DFT results

When NbTaSe [P4/nmm, No. 129] is calculated with r2SCAN+rVV10, the magnitude of C_Q(Nb) is 4.75 MHz, the highest NQR transition frequency for Nb is 0.792 MHz, the Se-site V_zz is 5.41 ×10²¹ V/m² and the Se-site field-gradient asymmetry parameter is 0.00.
When C16H34Cu2N8O2PtS4 [P-1] is calculated with r2SCAN+rVV10, the magnitude of C_Q(O) is 6.11 MHz and the highest NQR transition frequency for O is 1.69 MHz.
When La2Ir2Al [Cmce] is calculated with r2SCAN, the magnitude of C_Q(Al) is 14.9 MHz and the highest NQR transition frequency for Al is 4.27 MHz.
When AlHf2 [I4/mcm, No. 140] is calculated with r2SCAN, the magnitude of C_Q(Al) is 4.97 MHz and the highest NQR transition frequency for Al is 1.49 MHz.